Simulation summary

YCr$_{2}$SiC (Cmcm); r²SCAN; resistivity–mean free path product along the worst axis: 31.9 ×10⁻¹⁶ Ω m²
La$_{3}$Mg$_{2}$Sn$_{4}$ (C2/m); r²SCAN; resistivity–mean free path product along the worst axis: 63.6 ×10⁻¹⁶ Ω m²
La$_{3}$RhIrPdSn$_{3}$ (P$\bar{6}$); r²SCAN; resistivity–mean free path product along the worst axis: 31.0 ×10⁻¹⁶ Ω m²
La$_{5}$AlSe$_{4}$ (I4/m); r2SCAN+rVV10; resistivity–mean free path product along the worst axis: 32.6 ×10⁻¹⁶ Ω m²
ordered SrPt$_{3}$Ge$_{0.5}$Si$_{0.5}$ (C2/m); r²SCAN; resistivity–mean free path product along the worst axis: 34.1 ×10⁻¹⁶ Ω m²
Co$_{2}$Ir (Pnma); r²SCAN; resistivity–mean free path product along the worst axis: 8.55 ×10⁻¹⁶ Ω m²; current spin polarization: 3 %
Zr2MnIr3Si4 (P-4m2); r²SCAN; resistivity–mean free path product along the worst axis: 34.0 ×10⁻¹⁶ Ω m²
AuSc6Se3S2 (C2/m); r²SCAN; resistivity–mean free path product along the worst axis: 35.4 ×10⁻¹⁶ Ω m²
Sr$_{2}$Pd$_{3}$Ga$_{2}$ (C2/m); r²SCAN; resistivity–mean free path product along the worst axis: 37.8 ×10⁻¹⁶ Ω m²
BaCa$_{2}$Al (P4mm); r²SCAN; resistivity–mean free path product along the worst axis: 39.8 ×10⁻¹⁶ Ω m²; current spin polarization: -10 %
CaFe$_{2}$As$_{2}$ (I4/mmm); r²SCAN; resistivity–mean free path product along the worst axis: 107 ×10⁻¹⁶ Ω m²
Ti$_{6}$CuGa (P4/mmm); r²SCAN; resistivity–mean free path product along the worst axis: 28.5 ×10⁻¹⁶ Ω m²